Calculated properties

compound; case; functional; remark; ground-state Bader charge of O [e]; O Bader charge (core-hole state, incl. hole charge) [e]
silanol-terminated SiO2 (α-cristobalite, (101) face) with 4.9 single ≡Si–OH sites per nm²; "surface O atom (bonded to Si, and to Mo of the adsorbate; 0.4 Å below the adsorbate-free surface's top heavy atom) beside the adsorbed product of the step O-MoCl4* + H2S → O-MoCl3(SH)* + HCl (earlier: MoCl5 binds at O-H and loses Cl as HCl), areal coverage of 0.61 per square nanometer"; r²SCAN on r²SCAN+rVV10 geometries; the product may have lower forms; -1.24; -0.79
HfO2(001) (monoclinic, clean surface); "surface O atom (bonded to H and 2 Hf; donating an H bond to O; level with the adsorbate-free surface's top heavy atom) beside reacted MeOH (split into CH3O (on Hf) and H (on O)), areal coverage of 0.95 per square nanometer"; r²SCAN on r²SCAN+rVV10 geometries; "the surface is metastable, as it has a lower form; other products may be lower"; -1.33; -1.00